Within a collision-limit estimate on ωB97M(2)//PBE0-D3(BJ), the gas-phase reaction NiCl2(NHMe2) → NiCl2 + HNMe2 (remark: not checked against measurements) is found to have a log10 of an upper bound on the high-pressure rate constant in s⁻¹ at 200 °C of 1.4, a log10 of an upper bound on the high-pressure rate constant in s⁻¹ at 300 °C of 4.2 and a log10 of an upper bound on the high-pressure rate constant in s⁻¹ at 400 °C of 6.1.

Within a collision-limit estimate on ωB97M-V//PBE0-D3(BJ), the gas-phase reaction RuF5 → RuF4 + F (remark: not checked against measurements) is found to have a log10 of an upper bound on the high-pressure rate constant in s⁻¹ at 200 °C of -9.6, a log10 of an upper bound on the high-pressure rate constant in s⁻¹ at 300 °C of -4.9 and a log10 of an upper bound on the high-pressure rate constant in s⁻¹ at 400 °C of -1.7.

Within a collision-limit estimate on ωB97M(2)//PBE0-D3(BJ), the gas-phase reaction GaCl2(NCO) → GaCl2 + NCO (remark: not checked against measurements) is found to have a log10 of an upper bound on the high-pressure rate constant in s⁻¹ at 200 °C of -26.6, a log10 of an upper bound on the high-pressure rate constant in s⁻¹ at 300 °C of -18.8 and a log10 of an upper bound on the high-pressure rate constant in s⁻¹ at 400 °C of -13.2.

the gas-phase reaction PH2Cl → PH2 + Cl was studied in a collision-limit estimate on CCSD(T)//PBE0-D3(BJ) (remark: not checked against measurements), where its log10 of an upper bound on the high-pressure rate constant in s⁻¹ at 200 °C equals -18.6, its log10 of an upper bound on the high-pressure rate constant in s⁻¹ at 300 °C equals -12.5 and its log10 of an upper bound on the high-pressure rate constant in s⁻¹ at 400 °C equals -8.2.

Within a collision-limit estimate on r²SCAN-D4//PBE0-D3(BJ), the gas-phase reaction Hf(CH2SiMe3)Cl3 → HfCl3 + CH2SiMe3 (remark: not checked against measurements) is found to have a log10 of an upper bound on the high-pressure rate constant in s⁻¹ at 200 °C of -15.4, a log10 of an upper bound on the high-pressure rate constant in s⁻¹ at 300 °C of -9.2 and a log10 of an upper bound on the high-pressure rate constant in s⁻¹ at 400 °C of -4.9.

Within a collision-limit estimate on PBE0-D3(BJ), the gas-phase reaction ScCp2(OSiMe3) → ScCp2 + OSiMe3 (remark: not checked against measurements) is found to have a log10 of an upper bound on the high-pressure rate constant in s⁻¹ at 200 °C of -34.9, a log10 of an upper bound on the high-pressure rate constant in s⁻¹ at 300 °C of -25.3 and a log10 of an upper bound on the high-pressure rate constant in s⁻¹ at 400 °C of -18.6.

Within a collision-limit estimate on CCSD(T)//PBE0-D3(BJ), the gas-phase reaction AlH2(OMe) → AlH(OMe) + H (remark: not checked against measurements) is found to have a log10 of an upper bound on the high-pressure rate constant in s⁻¹ at 200 °C of -22.5, a log10 of an upper bound on the high-pressure rate constant in s⁻¹ at 300 °C of -15.7 and a log10 of an upper bound on the high-pressure rate constant in s⁻¹ at 400 °C of -10.9.

Within a collision-limit estimate on ωB97M-V//PBE0-D3(BJ), the gas-phase reaction SeH(SiH3) → SeH + SiH3 (remark: not checked against measurements) is found to have a log10 of an upper bound on the high-pressure rate constant in s⁻¹ at 200 °C of -17.9, a log10 of an upper bound on the high-pressure rate constant in s⁻¹ at 300 °C of -11.9 and a log10 of an upper bound on the high-pressure rate constant in s⁻¹ at 400 °C of -7.6.

the gas-phase reaction SiF(OMe)3 → SiF(OMe)2 + OMe was studied in a collision-limit estimate on CCSD(T)//PBE0-D3(BJ) (remark: not checked against measurements), where its log10 of an upper bound on the high-pressure rate constant in s⁻¹ at 200 °C equals -38.3, its log10 of an upper bound on the high-pressure rate constant in s⁻¹ at 300 °C equals -28.1 and its log10 of an upper bound on the high-pressure rate constant in s⁻¹ at 400 °C equals -21.0.

Within a collision-limit estimate on r²SCAN-D4//PBE0-D3(BJ), the gas-phase reaction Zr(OMe)4(thf) → Zr(OMe)4 + THF (thf: tetrahydrofuran) (remark: not checked against measurements) is found to have a log10 of an upper bound on the high-pressure rate constant in s⁻¹ at 200 °C of 12.7.

Within a collision-limit estimate on CCSD(T)//PBE0-D3(BJ), the gas-phase reaction NiCl2(cod) → NiCl2 + cod (cod: 1,5-cyclooctadiene) (remark: not checked against measurements; a ground state's spin is unsure; the program warned about an electronic state) is found to have a log10 of an upper bound on the high-pressure rate constant in s⁻¹ at 200 °C of 2.1, a log10 of an upper bound on the high-pressure rate constant in s⁻¹ at 300 °C of 4.9 and a log10 of an upper bound on the high-pressure rate constant in s⁻¹ at 400 °C of 6.8.

the gas-phase reaction PbH4 → PbH3 + H was studied in a collision-limit estimate on PBE0-D3(BJ) (remark: not checked against measurements), where its log10 of an upper bound on the high-pressure rate constant in s⁻¹ at 200 °C equals -12.5, its log10 of an upper bound on the high-pressure rate constant in s⁻¹ at 300 °C equals -7.3 and its log10 of an upper bound on the high-pressure rate constant in s⁻¹ at 400 °C equals -3.7.

Within a collision-limit estimate on CCSD(T)//PBE0-D3(BJ), the gas-phase reaction ZrMe(NMe2)3 → ZrMe(NMe2)2 + NMe2 (remark: not checked against measurements) is found to have a log10 of an upper bound on the high-pressure rate constant in s⁻¹ at 200 °C of -22.2, a log10 of an upper bound on the high-pressure rate constant in s⁻¹ at 300 °C of -14.8 and a log10 of an upper bound on the high-pressure rate constant in s⁻¹ at 400 °C of -9.6.

the gas-phase reaction SiCl2(SMe2) → SiCl2 + Me2S was studied in a collision-limit estimate on ωB97M(2)//PBE0-D3(BJ) (remark: not checked against measurements), where its log10 of an upper bound on the high-pressure rate constant in s⁻¹ at 200 °C equals 10.2, its log10 of an upper bound on the high-pressure rate constant in s⁻¹ at 300 °C equals 11.5 and its log10 of an upper bound on the high-pressure rate constant in s⁻¹ at 400 °C equals 12.4.

Within a collision-limit estimate on r²SCAN-D4//PBE0-D3(BJ), the gas-phase reaction ZnMe(NEt2) → ZnMe + NEt2 (remark: not checked against measurements) is found to have a log10 of an upper bound on the high-pressure rate constant in s⁻¹ at 200 °C of -12.2, a log10 of an upper bound on the high-pressure rate constant in s⁻¹ at 300 °C of -6.8 and a log10 of an upper bound on the high-pressure rate constant in s⁻¹ at 400 °C of -3.1.

Within a collision-limit estimate on r²SCAN-D4//PBE0-D3(BJ), the gas-phase reaction ScF2 → ScF + F (remark: not checked against measurements; a ground state's spin is unsure) is found to have a log10 of an upper bound on the high-pressure rate constant in s⁻¹ at 200 °C of -55.2, a log10 of an upper bound on the high-pressure rate constant in s⁻¹ at 300 °C of -42.9 and a log10 of an upper bound on the high-pressure rate constant in s⁻¹ at 400 °C of -34.2.

the gas-phase reaction Fe(CO)4(PH3) → Fe(CO)4 + PH3 was studied in a collision-limit estimate on ωB97M(2)//PBE0-D3(BJ) (remark: not checked against measurements; far from the other functionals; a ground state's spin is unsure), where its log10 of an upper bound on the high-pressure rate constant in s⁻¹ at 200 °C equals -7.6, its log10 of an upper bound on the high-pressure rate constant in s⁻¹ at 300 °C equals -2.9 and its log10 of an upper bound on the high-pressure rate constant in s⁻¹ at 400 °C equals 0.3.

Within a collision-limit estimate on PBE0-D3(BJ), the gas-phase reaction Pt(C2H4)(CO)3 → Pt(CO)3 + C2H4 (remark: not checked against measurements; at the collision or kT/h limit) is found to have a log10 of an upper bound on the high-pressure rate constant in s⁻¹ at 200 °C of 13.0.

Within a collision-limit estimate on CCSD(T)//PBE0-D3(BJ), the gas-phase reaction Zn(iPr)2 → Zn(iPr) + iPr (remark: not checked against measurements) is found to have a log10 of an upper bound on the high-pressure rate constant in s⁻¹ at 200 °C of -9.7, a log10 of an upper bound on the high-pressure rate constant in s⁻¹ at 300 °C of -4.6 and a log10 of an upper bound on the high-pressure rate constant in s⁻¹ at 400 °C of -0.9.

Within a collision-limit estimate on ωB97M(2)//PBE0-D3(BJ), the gas-phase reaction WCl5(NCMe) → WCl5 + MeCN (NCMe: acetonitrile) (remark: not checked against measurements; spin-orbit coupling is treated only roughly) is found to have a log10 of an upper bound on the high-pressure rate constant in s⁻¹ at 200 °C of 8.1, a log10 of an upper bound on the high-pressure rate constant in s⁻¹ at 300 °C of 9.6 and a log10 of an upper bound on the high-pressure rate constant in s⁻¹ at 400 °C of 10.6.

Within a collision-limit estimate on ωB97M-V//PBE0-D3(BJ), the gas-phase reaction Ni(PMe3)3 → Ni(PMe3)2 + PMe3 (remark: not checked against measurements) is found to have a log10 of an upper bound on the high-pressure rate constant in s⁻¹ at 200 °C of 3.6, a log10 of an upper bound on the high-pressure rate constant in s⁻¹ at 300 °C of 6.1 and a log10 of an upper bound on the high-pressure rate constant in s⁻¹ at 400 °C of 7.9.

Within a collision-limit estimate on CCSD(T)//PBE0-D3(BJ), the gas-phase reaction SH2 → SH + H (remark: not checked against measurements) is found to have a log10 of an upper bound on the high-pressure rate constant in s⁻¹ at 200 °C of -25.6, a log10 of an upper bound on the high-pressure rate constant in s⁻¹ at 300 °C of -18.3 and a log10 of an upper bound on the high-pressure rate constant in s⁻¹ at 400 °C of -13.1.

Within a collision-limit estimate on r²SCAN-D4//PBE0-D3(BJ), the gas-phase reaction InCl2(OPh) → InCl2 + OPh (remark: not checked against measurements) is found to have a log10 of an upper bound on the high-pressure rate constant in s⁻¹ at 200 °C of -3.0, a log10 of an upper bound on the high-pressure rate constant in s⁻¹ at 300 °C of 0.9 and a log10 of an upper bound on the high-pressure rate constant in s⁻¹ at 400 °C of 3.6.

the gas-phase reaction [ZnMe(OAc)]2 → 2 ZnMe(OAc) was studied in a collision-limit estimate on PBE0-D3(BJ) (remark: not checked against measurements), where its log10 of an upper bound on the high-pressure rate constant in s⁻¹ at 200 °C equals 9.1, its log10 of an upper bound on the high-pressure rate constant in s⁻¹ at 300 °C equals 10.8 and its log10 of an upper bound on the high-pressure rate constant in s⁻¹ at 400 °C equals 12.0.